Within r2SCAN, Pb3HfZrTiO9 in P3m1 (-1% biaxial strain in the (0001) plane) (remark: doubtful) is found to have a maximum first-shell bond length around titanium of 2.062 Å. TiSO5 in Pnma was studied in PBE, where its maximum first-shell bond length around titanium equals 2.145 Å. Pb2HfTiO6 in Pmm2 was studied in PBE, where its maximum first-shell bond length around titanium equals 2.059 Å. Within r2SCAN, NbTi3Si2Ge2 in Pmmm (-1% uniaxial strain along [001]) is found to have a maximum first-shell bond length around titanium of 2.974 Å and an average transverse strain of 0.413 %. Within r2SCAN, TaTi3Si4 in Pmmm is found to have a maximum first-shell bond length around titanium of 2.915 Å. Within PBEsol, TiRuNi2Si8 in Cmmm (at 4 GPa) is found to have a maximum first-shell bond length around titanium of 2.540 Å and a dilatation ΔV/V of -2.383 %. SbTiNbO6 in P-1 (-0.5% biaxial strain in the (001) plane) was studied in r2SCAN, where its maximum first-shell bond length around titanium equals 2.160 Å and its relative change in the (001) interplanar spacing equals 0.326 %. Within r2SCAN, TiTaWN3 in Pm (at 4.5 GPa) is found to have a maximum first-shell bond length around titanium of 2.200 Å and a dilatation ΔV/V of -1.254 %. Hf3Ti2NbN6 in Amm2 (+1.5% uniaxial strain along [100]) was studied in PBEsol, where its maximum first-shell bond length around titanium equals 2.241 Å and its average transverse strain equals -0.230 %. TiWO5 in Pm (+1% biaxial strain in the (001) plane) was studied in r2SCAN, where its maximum first-shell bond length around titanium equals 2.155 Å and its relative change in the (001) interplanar spacing equals -0.638 %. BaPbTi2O6 in Imm2 (-1% biaxial strain in the (001) plane) was studied in PBE, where its maximum first-shell bond length around titanium equals 1.995 Å and its relative change in the (001) interplanar spacing equals 0.635 %. Within PBEsol, C54 TiSi2 in Fddd (+1% uniaxial strain along [001]) is found to have a maximum first-shell bond length around titanium of 2.756 Å and an average transverse strain of -0.143 %. HfZr2TiO8 in Pm (-1.5% biaxial strain in the (001) plane) was studied in PBEsol, where its maximum first-shell bond length around titanium equals 1.988 Å and its relative change in the (001) interplanar spacing equals 2.403 %. Within PBE, pseudobrookite-type MgTi2O5 (+1% biaxial strain in the (001) plane) is found to have a maximum first-shell bond length around titanium of 2.218 Å and a relative change in the (001) interplanar spacing of -0.748 %. Within PBE, LiAlTi2O6 in Pmm2 (at 3 GPa) is found to have a maximum first-shell bond length around titanium of 1.909 Å and a dilatation ΔV/V of -10.69 %. Ti3VSi2Ge2 in Pmmm (at 8 GPa) was studied in PBE, where its maximum first-shell bond length around titanium equals 2.880 Å and its dilatation ΔV/V equals -5.732 %. Within PBE, TiSi2O6 in C222 is found to have a maximum first-shell bond length around titanium of 1.815 Å. Within PBE, Hf3ZrTi2N6 in Pm (-1.5% biaxial strain in the (001) plane) is found to have a maximum first-shell bond length around titanium of 2.230 Å and a relative change in the (001) interplanar spacing of 1.195 %. Within PBE, HfTi3O8 in Cmmm is found to have a maximum first-shell bond length around titanium of 2.040 Å. Within PBEsol, ZrTiO4 in Cm (+1.2% biaxial strain in the (010) plane) is found to have a maximum first-shell bond length around titanium of 2.259 Å and a relative change in the (010) interplanar spacing of -0.943 %. Within PBEsol, Ti2NbN3 in C2/m (-3% biaxial strain in the (001) plane) is found to have a maximum first-shell bond length around titanium of 2.123 Å and a relative change in the (001) interplanar spacing of 2.764 %. Within PBEsol, ZrTi3Si4 in Pm (-3.6% uniaxial strain along [100]) is found to have a maximum first-shell bond length around titanium of 2.798 Å and an average transverse strain of 0.927 %. HfTiO4 in Pmn2_1 was studied in PBE, where its maximum first-shell bond length around titanium equals 2.032 Å. Within PBEsol, TiIrCo2Si4 in Pm (at 16 GPa) is found to have a maximum first-shell bond length around titanium of 2.727 Å and a dilatation ΔV/V of -6.716 %.